Simulation summary

| Compound | Space group | Case | Method | Remark | Smallest-magnitude principal value of the ²⁹Si hyperfine tensor [MHz] | ²⁹Si A-tensor principal component of second-largest magnitude [MHz] | Silicon-29 hyperfine interaction along the principal axis of strongest coupling [MHz] |
|---|---|---|---|---|---|---|---|
| diamond cubic Si | Fd-3m | In on Si's site next to a vacancy of Si, charge -2, spin 1/2, about C2h symmetry, nucleus: Si with 4 Si at 2.35 to 2.36 Å, 3.91 Å from the atom with the most spin, mean of 4 alike | HSE06 | the isotropic part lacks core polarization | -7.20 | -7.48 | -13.1 |
| 4H-SiC | P6₃mc | defect pair of C-site B and interstitial O (B_C–Oᵢ), 4H polytype, charge 0, spin 1/2, on the hexagonal site of C, about Cs symmetry, nucleus: Si with 1 O at 1.63 Å and 3 C at 1.85 Å, 2.68 Å from the atom with the most spin | HSE06 | this charge is never the stable one; the isotropic part lacks core polarization | -53.3 | -53.5 | -68.7 |
| beta-Si₃N₄ | - | defect pair of Si-site B and N-site O (B_Si–O_N), charge -1, spin 1/2, on the N site with 3 Si at a mean 1.74 Å, about C1 symmetry, nucleus: Si with 4 N at 1.70 to 1.76 Å, 3.1 Å from the atom with the most spin | HSE06 | this charge is never the stable one; the isotropic part lacks core polarization | -127 | -127 | -144 |
| alpha-quartz SiO2 | P3221 | Tc on Si's site, charge +2, spin 1/2, about C2 symmetry, nucleus: Si with 4 O at 1.58 to 1.73 Å, 3.26 Å from the atom with the most spin, mean of 2 alike | HSE06 | the isotropic part lacks core polarization | -8.11 | -8.16 | -12.4 |